First-principles data

Task: estimate the MACE-MPA-0 (machine-learned potential) result for an oxygen dopant on a nitrogen site (O(N)) in pyrite-type GeN2 in Pa-3, no. 205 (1 in 16).
Answer: substitution energy E_sub -2.82 eV